Simulation summary

rhombohedral HfTiCN in R3m, #160 was studied in Eliashberg theory (on r2SCAN's linear response, with PBEsol's spin-orbit correction), where its Sommerfeld coefficient γ (r2SCAN, SOC-corrected where applicable) equals 4.26 mJ/(mol K²), its superconducting transition temperature from anisotropic Eliashberg theory in r2SCAN, including any correction for spin-orbit coupling equals 2.4 K, its electron-phonon coupling constant λ equals 0.48, its isotropic Eliashberg Tc equals 2.1 K, its relative spread of the superconducting gap over the Fermi surface (r2SCAN, with any SOC correction) equals 48 % and its clean-limit London penetration depth (r2SCAN, with any spin-orbit correction) equals 39 nm.
La2ZnSb4 in P-4m2 was studied in Eliashberg theory (on r2SCAN's linear response, with PBEsol's spin-orbit correction), where its Sommerfeld coefficient γ (r2SCAN, SOC-corrected where applicable) equals 9.12 mJ/(mol K²), its superconducting transition temperature from anisotropic Eliashberg theory in r2SCAN, including any correction for spin-orbit coupling equals 1.5 K, its r2SCAN e-ph coupling parameter λ (incl. SOC correction, if any) equals 0.40, its Tc from the isotropic Eliashberg equations using r2SCAN with any SOC correction applied equals 0.2 K, its clean-limit London penetration depth (r2SCAN, with any spin-orbit correction) equals 55 nm and its ξ0 (clean limit, r2SCAN + any SOC correction) equals 3550 nm.